crystal & system & theory & λ & measured \\
\hline
B1 niobium carbide & spin-orbit: if heavy & linear response in r2SCAN & 1.00 & electron–phonon coupling constant 0.72 \\